| formula | space group | theory | result | experiment |
|---|---|---|---|---|
| Gd6InSn | Fm-3m | PBE | ρ 8.38 g/cm3; decomposition energy (negative if stable) 7 meV atom⁻¹; cohesive energy per atom 3.84 eV/atom; D(EF) 0.99 per eV per atom | - |
| stibnite (S3Sb2) | Pnma | PBE | E_form -0.3 eV/atom | formation enthalpy -141.8 kJ/mol, or -0.2939 eV/atom (298 K) |